DFT results

PBE0-D3(BJ)/SMD//B3LYP-D4 predicts that the aqueous cleavage of the Si-O bond of Si(OH)2F-OSi(OH)3 (a cluster model of SiO2) by HF with HCl (3 further explicit waters, etchant at 1 mol/L, its parts already together, associative path) (remark: this method missed its lab check) has an activation free energy at 25 °C (largest rise from the reactants or any earlier minimum) of 37.5 kJ mol⁻¹ and a log₁₀(k_TST/s⁻¹) per bond (25 °C, [preassociated etchant] = 1 M) of 6.2.

DLPNO-CCSD(T)/CBS//B3LYP-D4 plus ωB97M-V/SMD solvation gives the cleavage of the In–P bond by aqueous OH⁻ in the In(OH)2(H2O)-PH2 cluster model of InP (3 extra explicit H2O, [etchant] = 1 M, hydrolysis pathway) (remark: this method missed its lab check; the metal has fewer neighbors than in many solids, so may react far more easily than its film; the metal may hold too few waters; ωB97M-V's barriers on metals are below measured ones) an activation free energy at 25 °C (largest rise from the reactants or any earlier minimum) of 116.8 kJ mol⁻¹ and a decadic logarithm of the Eyring–Polanyi rate per bond in s⁻¹ at 25 °C with etchant at 1 mol dm⁻³ of -7.7.

PBE0-D3(BJ)/SMD//B3LYP-D4 gives the aqueous cleavage of the Si-H bond of Si(SiH3)3-H (a cluster model of silicon) by HF with HCl (microsolvated by 3 additional H2O, c(preassociated etchant) = 1 mol/L, direct path without an adduct) (remark: this method missed its lab check) an activation free energy at 25 °C (largest rise from the reactants or any earlier minimum) of 102.9 kJ mol⁻¹ and a log₁₀(k_TST/s⁻¹) per bond (25 °C, [preassociated etchant] = 1 M) of -5.2.

DLPNO-CCSD(T)/CBS//B3LYP-D4 plus ωB97M-V/SMD solvation gives the wet-etch reaction in which HF in water breaks the Si-Si bond of silicon modeled as a SiH(SiH3)(OH)-SiH3 cluster (with 3 extra explicit water molecules and 1 M etchant, via an associative route other than the lowest route identified) (remark: this method missed its lab check) an activation free energy at 25 °C (largest rise from the reactants or any earlier minimum) of 102.9 kJ mol⁻¹.

ωB97M-V/SMD//B3LYP-D4 predicts that Ga–P bond cleavage in Ga(OH)2(H2O)-PH2 (a cluster model of GaP) by HF in aqueous solution (1 further explicit water, etchant at 1 mol/L, a path on which the metal first binds the new group) (remark: this method missed its lab check; the metal has fewer neighbors than in many solids, so may react far more easily than its film; the metal may hold too few waters; ωB97M-V's barriers on metals are below measured ones) has an activation free energy at 25 °C (largest rise from the reactants or any earlier minimum) of 69.9 kJ mol⁻¹ and a decadic logarithm of the Eyring–Polanyi rate per bond in s⁻¹ at 25 °C with etchant at 1 mol dm⁻³ of 0.6.

PBE0-D3(BJ)/SMD//B3LYP-D4 gives H2SO4-assisted hydrolysis of the Si–O bond in the SiO2 cluster model Si(OH)2F-OSi(OH)3 in aqueous solution (3 extra explicit H2O, [preassociated etchant] = 1 M, associative mechanism) (remark: this method missed its lab check) an activation free energy at 25 °C (largest rise from the reactants or any earlier minimum) of 59.5 kJ mol⁻¹ and a log₁₀(k_TST/s⁻¹) per bond (25 °C, [preassociated etchant] = 1 M) of 2.4.

LC-ωPBE-D3(BJ)/SMD//B3LYP-D4 predicts that the cleavage of the Ge–Si bond by aqueous OH⁻ in the Ge(SiH3)F2-SiH3 cluster model of SiGe (3 extra explicit H2O, [etchant] = 1 M, associative pathway) (remark: this method missed its lab check; ωB97M-V's barriers for Ge and SiGe are far above those from measured etch rates) has an activation free energy at 25 °C (largest rise from the reactants or any earlier minimum) of 125.4 kJ mol⁻¹ and a decadic logarithm of the Eyring–Polanyi rate per bond in s⁻¹ at 25 °C with etchant at 1 mol dm⁻³ of -9.2.

ωB97M-V/C-PCM//B3LYP-D4 predicts that In–N bond cleavage in [In(OH)3–NH2]⁻ (a cluster model of InN in alkaline solution) by aqueous HF2⁻ (with 3 extra explicit water molecules and 1 M etchant, route where the new group first attaches to the metal) (remark: this method missed its lab check; continuum solvation is poor at so high a charge; the metal has fewer neighbors than in many solids, so may react far more easily than its film; the metal may hold too few waters; ωB97M-V's barriers on metals are below measured ones) has an activation free energy at 25 °C (largest rise from the reactants or any earlier minimum) of 26.4 kJ mol⁻¹ and a decadic logarithm of the Eyring–Polanyi rate per bond in s⁻¹ at 25 °C with etchant at 1 mol dm⁻³ of 8.2.

DLPNO-CCSD(T)/CBS//B3LYP-D4 plus ωB97M-V/SMD solvation gives the aqueous cleavage of the Si-C bond of Si(CH3)2(OH)-CH3 (a cluster model of a low-k organosilicate) by F⁻ (3 further explicit waters, etchant at 1 mol/L, direct path with no adduct) (remark: this method missed its lab check) an activation free energy at 25 °C (largest rise from the reactants or any earlier minimum) of 173.9 kJ mol⁻¹ and a decadic logarithm of the Eyring–Polanyi rate per bond in s⁻¹ at 25 °C with etchant at 1 mol dm⁻³ of -17.7.

PBE0-D3(BJ)/SMD//B3LYP-D4 predicts that the aqueous cleavage of the Si-N bond of SiF3-NH2 (a cluster model of silicon nitride) by HF2⁻ (3 further explicit waters, etchant at 1 mol/L, an alternative to the lowest path found, associative path) (remark: this method missed its lab check; rough, as a constrained structure stands in for a saddle; ωB97M-V's Si-N barriers are far below those from measured etch rates) has an activation free energy at 25 °C (largest rise from the reactants or any earlier minimum) of 61.6 kJ mol⁻¹.

DLPNO-CCSD(T)/CBS//B3LYP-D4 plus ωB97M-V/SMD solvation gives the aqueous cleavage of the Si-Br bond of Si(SiH3)3-Br (a cluster model of silicon after a halogen's etch) by water (helped by HF) (3 further explicit waters, etchant at 1 mol/L, an alternative to the lowest path found, direct path with no adduct) (remark: this method missed its lab check) an activation free energy at 25 °C (largest rise from the reactants or any earlier minimum) of 59.4 kJ mol⁻¹.

DLPNO-CCSD(T)/CBS//B3LYP-D4 plus ωB97M-V/SMD solvation predicts that HF2⁻ attack on the phosphosilicate glass (PSG) model cluster Si(OH)3-OPO(OH)2 in water with rupture of the Si–O bond (3 extra explicit H2O, [etchant] = 1 M, associative pathway) (remark: this method missed its lab check) has an activation free energy at 25 °C (largest rise from the reactants or any earlier minimum) of 31.2 kJ mol⁻¹ and a decadic logarithm of the Eyring–Polanyi rate per bond in s⁻¹ at 25 °C with etchant at 1 mol dm⁻³ of 7.3.

ωB97M-V/SMD//B3LYP-D4 predicts that the aqueous oxidation of the Si-Si bond of SiH2(OH)-Si(GeH3)3 (a cluster model of SiGe) by peracetic acid (microsolvated by 3 additional H2O, etchant at 1 M, multistep oxidative route, not the lowest identified) (remark: this method missed its lab check) has an activation free energy at 25 °C (largest rise from the reactants or any earlier minimum) of 84.3 kJ mol⁻¹.

r²SCAN-D4/SMD//B3LYP-D4 gives aqueous-phase H2O2 oxidation of the Ge-H bond in the Ge(GeH3)F2-H cluster model of Ge (with 3 extra water molecules treated explicitly, 1 mol L⁻¹ etchant, oxidation via a multistep mechanism) (remark: this method missed its lab check; ωB97M-V's barriers for Ge and SiGe are far above those from measured etch rates) an activation free energy at 25 °C (largest rise from the reactants or any earlier minimum) of 87.5 kJ mol⁻¹ and a decadic logarithm of the Eyring–Polanyi rate per bond in s⁻¹ at 25 °C with etchant at 1 mol dm⁻³ of -2.5.

r²SCAN-D4/SMD//B3LYP-D4 predicts that the reaction of H3O⁺(aq) with the SiO2 model cluster Si(OSiH3)(OH)2-OSiH3 that hydrolyzes the Si–O bond (3 extra explicit H2O, [etchant] = 1 M, second alternative to the lowest path found, associative) (remark: this method missed its lab check; probably too high, as the hydronium must stay beside the bond) has an activation free energy at 25 °C (largest rise from the reactants or any earlier minimum) of 92.5 kJ mol⁻¹.

r²SCAN-D4/SMD//B3LYP-D4 gives the aqueous reaction of H2SO4 with Si(NH2)3–N(SiH3)2 (a molecular model of silicon nitride) to cleave the Si–N linkage (3 extra explicit H2O, [preassociated etchant] = 1 M, associative mechanism) (remark: this method missed its lab check; probably overstates the barrier, as another protonated group would leave first; ωB97M-V's Si-N barriers are far below those from measured etch rates) an activation free energy at 25 °C (largest rise from the reactants or any earlier minimum) of 71.9 kJ mol⁻¹ and a log₁₀(k_TST/s⁻¹) per bond (25 °C, [preassociated etchant] = 1 M) of 0.2.